First-principles data

When thermal ALD of IrAl on Al/Ir-terminated IrAl(110) from Ir(EtCp)(cod), then AlH(CH3)2 (doses: 10 Pa for 2 s then 100 Pa for 10 s, with 5 s purges, cod: 1,5-cyclooctadiene) is calculated with a mean-field microkinetic model on r2SCAN+rVV10//rev-vdW-DF2 (worse than guessing on published processes) (remark: this model missed its lab check; the model has no sink for the precursor's carbon, so any that stays limits growth; the cycles deposit an excess of the co-reactant's metal, with solid C favoured; the co-reactant alone keeps depositing its own metal), the net growth per cycle (GPC) of Al at 400 °C is 2.8 atoms/nm² and the net growth per cycle (GPC) of Ir at 400 °C is 0.00 atoms/nm².

When the thermal ALD recipe for Al3Sc with ScCl3 dosed before Al(CH3CH(CH2)CH3)3 on (111)-oriented, Al/Sc-terminated Al3Sc (doses: 10 Pa for 2 s then 100 Pa for 10 s, with 5 s purges) is calculated with a mean-field microkinetic model on rev-vdW-DF2 (worse than guessing on published processes) (remark: this model missed its lab check; the cycles deposit an excess of the co-reactant's metal, off the film's composition, with solid C favoured; the co-reactant alone keeps depositing its own metal), the net growth per cycle (GPC) of Al at 400 °C is 600000 atoms/nm² and the net growth per cycle (GPC) of Sc at 400 °C is 1.1 atoms/nm².

We ran a mean-field microkinetic model on RPBE//rev-vdW-DF2 (worse than guessing on published processes) on thermal ALD of RuAl on Al-terminated RuAl(100) from Ru(acac)2(CO)2, then Al(CH3)3, then H2 (doses: 10 Pa for 2 s then 100 Pa for 10 s then 100 Pa for 10 s, with 5 s purges, acac: acetylacetonate) (remark: this model missed its lab check; the model has no sink for the precursor's carbon, so any that stays limits growth; saturation is unsure, as dense layers rebuild the surface; no growth of RuAl, with solid Al2O3 favoured; that may be false, as this functional puts deposition too far uphill) and found that its net growth per cycle (GPC) of Al at 200 °C is 0.00 atoms/nm² and its net growth per cycle (GPC) of Ru at 200 °C is 0.00 atoms/nm².

When Al3Ta thermal ALD (Ta(CH3O)5/purge/Al(N(CH3)2)3/purge/H2/purge) on the Al-terminated (110) surface of Al3Ta (doses: 10 Pa for 2 s then 100 Pa for 10 s then 100 Pa for 10 s, with 5 s purges) is calculated with a mean-field microkinetic model on rev-vdW-DF2 (worse than guessing on published processes) (remark: this model missed its lab check; the model has no sink for the precursor's carbon, so any that stays limits growth; saturation is unsure, as dense layers rebuild the surface; by-products leave only because the model's crowding weakens their binding; self-limited growth, off the film's composition, with solid TaC favoured; not yet steady), the net growth per cycle (GPC) of Al at 200 °C is 0.12 atoms/nm² and the net growth per cycle (GPC) of Ta at 200 °C is 0.24 atoms/nm².

We ran a mean-field microkinetic model on RPBE//rev-vdW-DF2 (worse than guessing on published processes) on thermal ALD of NiAl on Al/Ni-terminated NiAl(110) using NiCl2 and then Al(C2H5)3 (doses: 10 Pa for 2 s then 100 Pa for 10 s, with 5 s purges) (remark: this model missed its lab check; growth from the precursor alone may be false; no growth of NiAl; that may be false, as this functional puts deposition too far uphill) and found that its net growth per cycle (GPC) of Al at 100 °C is 0.00 atoms/nm², its net growth per cycle (GPC) of Ni at 100 °C is 0.00 atoms/nm², its net growth per cycle (GPC) of Al at 300 °C is 0.00 atoms/nm² and its net growth per cycle (GPC) of Ni at 300 °C is 0.00 atoms/nm².

When thermal ALD of TiAl on Al-terminated γ-TiAl(110) from Ti(N(CH3)2)3Cp, then Al(C2H5)3 (doses: 10 Pa for 2 s then 100 Pa for 10 s, with 5 s purges) is calculated with a mean-field microkinetic model on r2SCAN+rVV10//rev-vdW-DF2 (worse than guessing on published processes) (remark: this model missed its lab check; the model has no sink for the precursor's carbon, so any that stays limits growth; the slab's lower magnetic state isn't used; no growth of TiAl, with solid TiC favoured; that may be false, as this functional puts deposition too far uphill), the net growth per cycle (GPC) of Al at 100 °C is 0.00 atoms/nm², the net growth per cycle (GPC) of Ti at 100 °C is 0.00 atoms/nm², the net growth per cycle (GPC) of Al at 300 °C is 0.00 atoms/nm² and the net growth per cycle (GPC) of Ti at 300 °C is 0.00 atoms/nm².

When thermal atomic layer deposition of CoAl from Co2(CO)8, followed by AlCl3 and then H2, on the mixed Al/Co-terminated CoAl(110) surface (doses: 10 Pa for 2 s then 100 Pa for 10 s then 100 Pa for 10 s, with 5 s purges) is calculated with a mean-field microkinetic model on optB88-vdW//rev-vdW-DF2 (worse than guessing on published processes) (remark: this model missed its lab check; growth from the precursor alone may be false; the model has no sink for the precursor's carbon, so any that stays limits growth; unlimited, CVD-like growth from an endless supply of gas, off the film's composition, with solid Al2O3 favoured), the net growth per cycle (GPC) of Al at 300 °C is 0.056 atoms/nm² and the net growth per cycle (GPC) of Co at 300 °C is 170000 atoms/nm².

When the Al3Ti film grown by thermal ALD from successive TiI4, Al(CH3)2Cl and H2 exposures, in that order, on Al-terminated Al3Ti(110) (doses: 10 Pa for 2 s then 100 Pa for 10 s then 100 Pa for 10 s, with 5 s purges) is calculated with a mean-field microkinetic model on rev-vdW-DF2 (worse than guessing on published processes) (remark: this model missed its lab check; saturation is unsure, as dense layers rebuild the surface; etching, with solid TiC favoured; that may be false, as this functional puts deposition too far uphill; the amount may depend on the film's assumed reach; the co-reactant alone keeps depositing its own metal), the net growth per cycle (GPC) of Al at 300 °C is -0.75 atoms/nm² and the net growth per cycle (GPC) of Ti at 300 °C is -0.25 atoms/nm².

We ran a mean-field microkinetic model on RPBE//rev-vdW-DF2 (worse than guessing on published processes) on thermal ALD of RhAl on Al/Rh-terminated RhAl(110) from [RhCl(CO)2]2, then AlI3, then H2 (doses: 10 Pa for 2 s then 100 Pa for 10 s then 100 Pa for 10 s, with 5 s purges) (remark: this model missed its lab check; growth from the precursor alone may be false; the model has no sink for the precursor's carbon, so any that stays limits growth; unlimited, CVD-like growth from an endless supply of gas) and found that its net growth per cycle (GPC) of Al at 300 °C is 15 atoms/nm² and its net growth per cycle (GPC) of Rh at 300 °C is 15 atoms/nm².

When thermal ALD of CuAl2 on Al-terminated θ-CuAl2(001) from [CuCl]3, then Al(CH3)3 (doses: 10 Pa for 2 s then 100 Pa for 10 s, with 5 s purges) is calculated with a mean-field microkinetic model on RPBE//rev-vdW-DF2 (worse than guessing on published processes) (remark: this model missed its lab check; growth from the precursor alone may be false; saturation is unsure, as dense layers rebuild the surface; self-limited growth, off the film's composition), the net growth per cycle (GPC) of Al at 100 °C is 0.00 atoms/nm², the net growth per cycle (GPC) of Cu at 100 °C is 8.3 atoms/nm², the net growth per cycle (GPC) of Al at 200 °C is 0.00 atoms/nm² and the net growth per cycle (GPC) of Cu at 200 °C is 3.6 atoms/nm².